Simulation summary

We ran r2SCAN on Rb7Th2Se8 (P-1) and found that its shear modulus of elasticity is 9 GPa and its modulus of elasticity in tension is 24 GPa.
When monoclinic ZrTe2S (No. 11) is calculated with r2SCAN+D4, from the optical spectrum, the Drude plasma frequency is 1.90 eV.
When rock-salt ZrC (Fm-3m) is calculated with PBEsol, the shear modulus of elasticity is 171 GPa and the modulus of elasticity in tension is 413 GPa. Measurements on ZrC (Fm-3m) find a shear modulus of 170 GPa (cubic, polycrystal, 293 K) and a Young's modulus of 400 GPa (298 K).
When Cu2AlTe2I (I-4m2) is calculated with r2SCAN, the bulk modulus B is 51 GPa.